First-principles data

| Compound | Space group | Functional | Remark | E$_g$^dir − E$_g$ (DD-r2SCANH) [eV] |
|---|---|---|---|---|
| Cs$_2$AgAlF$_6$ | No. 225 | DD-r2SCANH with spin-orbit coupling | - | 0.00 |
| MgGa$_2$HfN$_4$ | No. 121 | DD-r2SCANH with spin-orbit coupling | - | 0.66 |
| TlPt$_2$S$_3$ | No. 164 | DD-r2SCANH with spin-orbit coupling | - | 0.02 |
| Sb$_2$C$_4$O$_5$F$_{12}$ | No. 15 | DD-r2SCANH with spin-orbit coupling | - | 0.03 |
| chalcopyrite magnesium germanium diarsenide | - | DD-r2SCANH with spin-orbit coupling | - | 0.00 |
| defect chalcopyrite zinc gallium telluride | No. 82 | DD-r2SCANH with spin-orbit coupling | - | 0.21 |
| inverse spinel dizinc stannate | No. 74 | DD-r2SCANH with spin-orbit coupling | - | 0.00 |
| Sr$_2$CaTi$_3$O$_9$ | No. 123 | DD-r2SCANH with spin-orbit coupling | - | 0.40 |
| wolframite-type magnesium wolframate | No. 13 | DD-r2SCANH with spin-orbit coupling | - | 0.07 |
| Ag2MgSiTe4 | No. 121 | DD-r2SCANH with spin-orbit coupling | - | 0.00 |
| PrYO$_3$ | No. 62 | DD-r2SCANH | 4f levels left out | 0.00 |
| RbSn3As3 | Pnma | DD-r2SCANH with spin-orbit coupling | - | 0.17 |